DFT results

2H-tungsten(IV) sulfide, (C_S + V_W) complex, polytype 2H, measured unit-cell dimensions, charge q = -2
functional: r²SCAN
remark: such values missed their lab check, which had only other elements
W 4f BE shift vs. defect-free bulk in the initial-state approximation (single atom 3.7 Å from the defect centre, higher-valued of 2 environments at this distance): -0.84 eV
defect-induced change in the 2p binding energy of one sulfur atom 4.0 Å from the center of the defect (initial-state model, relative to the perfect crystal): -0.81 eV
defect-induced change in the 4f binding energy of one tungsten atom 4.1 Å from the center of the defect (initial-state model, relative to the perfect crystal): -1.09 eV
defect-induced change in the 2p binding energy of one sulfur atom 4.3 Å from the center of the defect (initial-state model, relative to the perfect crystal): -0.81 eV